{"compound": "reaction Al(CH3CH(CH2)CH3)(acac)* → Al(CH3CH(CH2)CH3)* + acac* on Al/Cu-terminated θ-CuAl2(101)", "system": "acac: acetylacetonate", "method": "harmonic transition-state theory on r2SCAN+rVV10//rev-vdW-DF2", "remark": "the same calculation in rev-vdW-DF2 missed its lab check on barriers", "200 °C forward rate constant, log10(k/s⁻¹)": 0.6, "300 °C forward rate constant, log10(k/s⁻¹)": 3.1, "400 °C forward rate constant, log10(k/s⁻¹)": 4.9, "log10 of the reverse rate constant in s⁻¹ at 300 °C, per site at unit coverages": 7.0}
{"compound": "SiH₂Cl₂* → SiHCl₂* + H* on Co/Si-terminated CoSi(100) with 1.9 EtCp/nm² preadsorbed", "system": "surface cell area 1.56 nm²", "method": "harmonic transition-state theory on rev-vdW-DF2", "remark": "this method missed its lab check on clean surfaces' barriers; it may split as it lands", "200 °C forward rate constant, log10(k/s⁻¹)": 11.2, "300 °C forward rate constant, log10(k/s⁻¹)": 11.6, "400 °C forward rate constant, log10(k/s⁻¹)": 11.9}